{"compound": "gas-phase DEA reaction GeCl2(C2H4) + e⁻ → GeCl(C2H4)⁻ + Cl", "method": "r2SCAN-D4//ωB97X-D3(BJ)", "remark": "not checked against measurements", "thermochemical threshold at 0 K [eV]": 1.67}
{"compound": "dissociative ionization of gas-phase SiHBrI2 by electron impact to give SiHI2⁺ + Br + 2e⁻", "method": "B2GP-PLYP-D3(BJ)//ωB97X-D3(BJ)", "remark": "not checked against measurements", "thermochemical threshold at 0 K [eV]": 11.01}